Calculated properties

Calculations on LiBaSr3B3N6 (R-3m) with HSE06 (remark: doubtful: the cell and its end members may not have kept one structure) yield an energy of mixing from LiSr4B3N6 and LiBa4B3N6 in the Im-3m structure of -1.686 meV/atom.
With PBEsol, we obtain for LiBa3SrB3N6 (R-3m) (remark: doubtful: the cell and its end members may not have kept one structure) an energy of mixing from LiSr4B3N6 and LiBa4B3N6 in the Im-3m structure of -0.823 meV/atom.